{"formula": "the transition state of the gas-phase ligand exchange Mo(CH2CHCH2)Cp(CO)2 + AlI3 → MoCpI(CO)2 + Al(CH2CHCH2)I2", "case": "singlet path, step 1 of 2", "xc": "ωB97X-D3(BJ)", "Al-C distance (bond that the reaction forms) [Å]": 2.00, "Al-C Mayer bond order (bond that the reaction forms)": 0.92}
{"formula": "product complex of the vapor-phase ligand redistribution InH2(CH3) + AlH3 → InH3 + AlH2(CH3)", "case": "calculated as a singlet", "xc": "ωB97X-D3(BJ)", "Al-C distance (bond that the reaction forms) [Å]": 1.95, "Al-C Mayer bond order (bond that the reaction forms)": 1.09}
{"formula": "protonolysis reaction Al(C2H5)3(g) + CH3CH2OH(g) → Al(CH3CH2O)(C2H5)2(g) + C2H6(g)", "xc": "ωB97X-D3(BJ)", "Al-C distance (reacting bond in the first reactant) [Å]": 1.96, "Al-C Mayer bond order (reacting bond in the first reactant)": 1.03, "Hirshfeld charge on the Al in the first reactant [e]": 0.57, "H-O distance (reacting bond in the second reactant) [Å]": 0.96, "H-O Mayer bond order (reacting bond in the second reactant)": 0.98}
{"formula": "intermediate formed when GaH(CH3)2 undergoes gas-phase ligand exchange with AlH3 to yield GaH2(CH3) and AlH2(CH3)", "case": "spin singlet, original and newly formed bonds coexisting", "xc": "ωB97X-D3(BJ)", "Al-C distance (bond that the reaction forms) [Å]": 2.11, "Al-C Mayer bond order (bond that the reaction forms)": 0.64}
{"formula": "transition state of the gas-phase ligand exchange AlH(CH3)2 + Si(CH3)3(N(CH3)2) → AlH(N(CH3)2)(CH3) + Si(CH3)4", "case": "via the spin-singlet route", "xc": "ωB97X-D3(BJ)", "Al-C distance (breaking bond) [Å]": 2.11, "Al-C Mayer bond order (breaking bond)": 0.60, "Si-N distance (breaking bond) [Å]": 2.06, "Si-N Mayer bond order (breaking bond)": 0.58, "Al-N distance (forming bond) [Å]": 1.91, "Al-N Mayer bond order (forming bond)": 0.65}
{"formula": "isolated-molecule (gas-phase) reaction Al(CH3CH(CH3)O)(CH3)2 + PH3 → Al(CH3CH(CH3)O)(CH3)(PH2) + CH4", "xc": "ωB97X-D3(BJ)", "Al-C distance (reacting bond in the first reactant) [Å]": 1.95, "Al-C Mayer bond order (reacting bond in the first reactant)": 1.08, "Hirshfeld charge on the Al in the first reactant [e]": 0.61, "H-P distance (reacting bond in the second reactant) [Å]": 1.42, "H-P Mayer bond order (reacting bond in the second reactant)": 0.98}
{"formula": "gas-phase ligand exchange Ru(EtCp)(dmpd) + AlCl3 → Ru(dmpd)Cl + Al(EtCp)Cl2", "case": "dmpd: 2,4-dimethylpentadienyl", "xc": "ωB97X-D3(BJ)", "Al-C distance (new bond in the second product) [Å]": 2.18, "Al-C Mayer bond order (new bond in the second product)": 2.16, "Hirshfeld charge on the Al in the second product [e]": 0.45}